r2SCAN gives the (010) surface of In2GaAsP2 (space group Cc) (12.3 Å film) a surface energy per unit area of 0.69 J m⁻².
PBEsol gives NiAs-type MoN (space group No. 194) a formation energy of -0.33 eV atom⁻¹. Experiment gives MoN (phase not stated) a formation enthalpy of -17 kcal/mol.
r²SCAN+D3(BJ) predicts that a neutral P vacancy (4-fold site) in InBP2 (space group R3m) (28-atom cell, from the pure elements) (remark: doubtful: it includes the strain energy of another functional's geometry) has a defect formation energy of -0.30 eV.
PBEsol predicts that Fe₃Co₄Ni (space group No. 38) has an average volume per atom of 10.7 Å3/atom.